Calculated properties

c-Si, substitutional nitrogen atom complexed with a substitutional aluminum atom, charge -1, spin 1/2, about Cs symmetry, nucleus: Si with 4 Si at 2.33 to 2.35 Å, 2.33 Å from the atom with the most spin
functional: r2SCAN on HSE06 geometries
Voronoi spin population of the atom: 0.021 electrons